According to r2SCAN+rVV10, CrSeI (F-43m, cubic) has a total magnetic moment per atom of 1.00 μB per atom. At the r2SCANh level, rock-salt ZnO (Fm-3m) shows a total magnetic moment per atom of 0.00 μB per atom. In the lab, ZnO (P63mc) shows a saturation moment per atom of 0.0045 μB (298 K, defect-induced magnetism, 480 nm thick film, maximum versus thickness; bulk is diamagnetic, SQUID magnetometry).